Calculated properties

UCu2Si2 in I4/mmm was studied in r2SCAN, where its interband contribution to ε_2 at 3 eV equals 16 and its interband contribution to ε_2 at 5 eV equals 9.3.

Within r2SCAN, As4SY5 in Immm is found to have an interband contribution to ε_2 at 0.5 eV of 2.3, an interband contribution to ε_2 at 0.75 eV of 0.65, an interband contribution to ε_2 at 1 eV of 0.36, an interband contribution to ε_2 at 1.25 eV of 0.32, an interband contribution to ε_2 at 1.5 eV of 1.2 and an interband contribution to ε_2 at 2 eV of 5.8.

Within r2SCAN, MgPt9Zn2 in P4/mmm is found to have an interband contribution to ε_2 at 0.5 eV of 53, an interband contribution to ε_2 at 0.75 eV of 38, an interband contribution to ε_2 at 1 eV of 37, an interband contribution to ε_2 at 1.25 eV of 40, an interband contribution to ε_2 at 1.5 eV of 31 and an interband contribution to ε_2 at 2 eV of 26.

Within r2SCAN, AlCuZr2 in Amm2 is found to have an interband contribution to ε_2 at 3 eV of 11 and an interband contribution to ε_2 at 5 eV of 6.6.